the CHC adlayer on the Si-terminated Mo₅Si₃(110) surface (cell cross-section 1.01 nm^2) was studied in rev-vdW-DF2 (remark: not checked against measurements), where its mean formation energy per adsorbate at 1.0 per nm², against CH₄(g) and H₂(g) equals 2.77 eV, its mean formation energy per adsorbate at 3.0 per nm², against CH₄(g) and H₂(g) equals 2.93 eV and its mean formation energy per adsorbate at 4.0 per nm², against CH₄(g) and H₂(g) equals 3.09 eV. Within PBEsol Born charges, the cell's unreacted O-H bonds (4, held in place) around the step O-H* + SiMe3(NMe2) → O-SiMe3* + HNMe2 on hydroxylated w-ZnO(0001) with a bridging OH density of 5.6 nm⁻² (supercell cross-section 1.1 nm²) (remark: not checked against measurements; the slab has an unscreened polarization field; rough, from few k-points) is found to have a total IR intensity of their stretching modes before the reaction step (electric field normal to the surface) of 8 km/mol. an added hydrogen atom in amorphous Ti₆₀Ni₄₀ (results from individual cells averaged) was studied in r2SCAN on a learned potential's geometries (remark: a learned potential made the glass; too high, as those sites weren't relaxed in DFT), where its median energy of its other sites above the most stable equals 0.54 eV. A silicon atom occupying a sulfur lattice site (SiS) in hexagonal cadmium sulphide was studied in r2SCAN+rVV10 (remark: this charge state isn't settled), where its Bader charge of the Si atom in charge state 0 equals -0.24 e. Within RPBE//rev-vdW-DF2, NH₂* dissociation to NH* + H* over the Ru/Si-terminated CsCl-type RuSi(110) slab is found to have an intrinsic activation energy of the surface step, from the adsorbed reactant of 1.22 eV. CH₃CH(CH₃)NCHCNC(CH₂)CH₃* dissociation to CH₃CH(CH₂)NCHCNC(CH₂)CH₃* + H* on Ni-terminated δ-Ni₂Si(100) (cell axes ordered b < a < c) was studied in RPBE//rev-vdW-DF2 (remark: not checked against measurements), where its surface reaction energy ΔE, each adsorbate in its own cell equals 1.05 eV. the reaction SiI3CH3* → CH3* + SiI3* on Si-terminated C49-TiSi2(021) (axes a < c < b) was studied in RPBE//rev-vdW-DF2 (remark: not checked against measurements; the surface itself rearranges; an adsorbate has partly split), where its surface reaction energy ΔE, each adsorbate in its own cell equals -0.31 eV. the aqueous cleavage of the Ti-N bond of Ti(NH2)3-NHTi(NH2)3 (a cluster model of a nitrogen-rich nitride of Ti) by HF2⁻ (1 M etchant, 3 more waters treated explicitly, bond from the metal to the incoming group forms first) was studied in LC-ωPBE-D3(BJ)/SMD//B3LYP-D4 (remark: this method missed its lab check; the metal has fewer neighbors than in many solids, so may react far more easily than its film; the metal may hold too few waters; ωB97M-V's barriers on metals are below measured ones; forms with a further bridge, which can be much lower, were left out), where its Gibbs free energy barrier at 25 °C (largest rise from the reactants or any preceding minimum, including off-path minima) equals 53.7 kJ mol⁻¹ and its log10(k_Eyring/s⁻¹) per bond at 25 °C with 1 mol/L etchant equals 3.4. Within r2SCAN-D4//ωB97X-D3(BJ), the gas-phase ion-pair formation e⁻ + Mo(NtBu)2H → Mo(NtBu)H⁻ + NtBu⁺ (rearranged) + e⁻ (remark: not checked against measurements; a ground state's spin is unsure) is found to have a thermochemical reaction threshold ΔE(0 K) of 10.07 eV. the decomposition of chemisorbed or physisorbed AlClI to surface-bound AlI and Cl on Al/Rh-terminated RhAl(110) was studied in rev-vdW-DF2 (remark: this method puts whole depositions too far uphill; a pose with a barely broken bond is lower), where its surface reaction energy ΔE, each adsorbate in its own cell equals 0.12 eV. Within ωB97M-V//ωB97X-D3(BJ), e + AuI → Au+ + I- + e (ion-pair production, gas phase) (remark: not checked against measurements; includes a large, rough spin-orbit shift) is found to have a thermochemical reaction threshold ΔE(0 K) of 8.22 eV. Vacancies created by randomly removing N atoms in cubic hafnium mononitride in Fm3̄m, cubic (12.0 defects per 100 lattice sites, i.e. 24% of the N sublattice) was studied in GGA-PBEsol, where its typical dNN(N–N) equals 3.14 Å, its typical separation of N from its nearest Hf neighbour equals 2.20 Å and its typical dNN(Hf–Hf) equals 3.11 Å. Within r2SCAN with semicore states, an O atom (bonded to 2 Ga and 1 Zn at 1.84 to 1.98 Å) in amorphous gallium-zinc oxide (1:1 Ga:Zn) (quenched sample no. 1, free of defects) (remark: such values missed their lab check; a learned potential made the glass) is found to have a ¹⁷O quadrupole coupling C_Q (eQV_zz/h) of 5.74 MHz. Within DD-PBE0 on HSE06 geometries, an aluminum–oxygen divacancy (VAl–VO) in theta-aluminum oxide in C2/m, monoclinic (charge +1, spin 1, on the Al site with 4 O at a mean 1.77 Å and the O site with 3 Al at a mean 1.83 Å, about C1 symmetry, nucleus: Al with 6 O at 1.82 to 1.95 Å, part of the defect, 3.57 Å from the atom with the most spin) (remark: the isotropic part lacks core polarization) is found to have a ²⁷Al Fermi contact coupling A_iso of -13.8 MHz and a b(²⁷Al) = (A∥ − A_iso)/2 of 0.41 MHz. gaseous CH3OCH2CHCH3 was studied in ωB97M-V//ωB97X-D3(BJ) (remark: not checked against measurements), where its adiabatic electron affinity (optimised anion fragmented but still loosely held together) equals 1.12 eV. Within rev-vdW-DF2, Al(Me-amd) adsorbed on Ru(10-11) (Me-amd: N,N'-dimethylacetamidinate) (remark: this method missed its lab check) is found to have an E_form using solid Al and CH₄, NH₃ and H₂ gases as references of 0.67 eV. a single Cu adatom on Co(0001) with Pt in a quarter of its top layer was studied in transition-state theory on RPBE (remark: not checked against measurements; the added element's arrangement is assumed; only a scale, as the barrier is under 3 kT), where its hopping rate per path in the easiest direction at 400 °C equals 1.3e+11 s⁻¹. An In atom (bonded to 5 O; 3.93 Å from the defect) at an O vacancy holding one H (charge -1; as H on metal; the missing O was bonded to 1 In and 2 Ga; nearest metals Ga at 1.5 Å, Zn at 1.6 Å, Zn at 2.3 Å, Ga at 2.5 Å and Ga at 3.0 Å) in glassy InGaZnO₄ was studied in HSE06 on r2SCAN geometries (remark: such values missed their lab check, which had only other elements; a learned potential made the glass; metals trap two of the electrons, and in HSE06 such forms are almost never as stable as charge +1), where its ¹¹⁵In nuclear quadrupole coupling constant (C_Q) equals 220 MHz. a free-standing (011) film of 8 cation layers cut from polar orthorhombic (Pca21) Hf0.5Zr0.5O2 (polar axis c, Hf and Zr in alternate planes, with 1 NH3 taken up on each face per 37 Å² cell) was studied in r2SCAN+rVV10 (remark: not checked against measurements; it may have no barrier to the lower form; only metastable), where its film-center polar displacement along the bulk polar direction divided by the bulk polar displacement equals 65 %, its modulus of the in-plane polar displacement uIP (cations relative to anions, slab centre) equals 0.197 Å and its cation off-centring towards the positive face, measured relative to the anions at the film centre equals 0.067 Å. the reaction W(N(CH3)2)* → W(CH3NCH2)* + H* on Si-terminated tetragonal WSi2(112) was studied in harmonic transition-state theory on RPBE//rev-vdW-DF2 (remark: the barrier may be too low, as DFT didn't follow the whole path), where its log₁₀ of the forward rate constant kf (s⁻¹) at 200 °C equals 3.8, its log₁₀ of the forward rate constant kf (s⁻¹) at 300 °C equals 5.4, its log₁₀ of the forward rate constant kf (s⁻¹) at 400 °C equals 6.5 and its log10 of the reverse rate constant in s⁻¹ at 300 °C, per site at unit coverages equals 5.5. Within r2SCAN-D4//ωB97X-D3(BJ), the gas-phase dissociative electron attachment e⁻ + RuI3 → RuI2⁻ + I (remark: not checked against measurements) is found to have a thermochemical reaction threshold ΔE(0 K) of -0.78 eV. the reaction N2* → 2 N* on Ir(211) precovered with 11.0 F per nm² (1.09 nm² cell) was studied in harmonic transition-state theory on r2SCAN+rVV10//rev-vdW-DF2 (remark: the same calculation in rev-vdW-DF2 missed its lab check on clean surfaces' barriers; the barrier may be too high, as the path starts above the reactants' lowest state; the layer rearranges into a higher form than its reference, and a lower one may exist), where its log10 of the reactive sticking probability at 300 °C, assuming no blocking by the layer equals -18.4. the gas-phase reaction SeMe(hmds) → SeMe + hmds (hmds: bis(trimethylsilyl)amido) was studied in ωB97M(2)//PBE0-D3(BJ) (remark: not checked against measurements), where its DH_298 (bond dissociation enthalpy) equals 271.0 kJ mol⁻¹. Within RPBE ΔSCF on r2SCAN+rVV10 geometries, a C atom (in CF2; bonded to 2 F, and to Ni of the surface) of reacted CF3 (split into CF2 (on Ni) and F (on Al)) on bare NiAl(110) (coverage 1.08 per nm²) (remark: its lab check passed, but had no case like this; other products may be lower) is found to have a binding energy of the C 1s photoemission line (zero at the Fermi level, calibrated using one measured line) of 287.14 eV.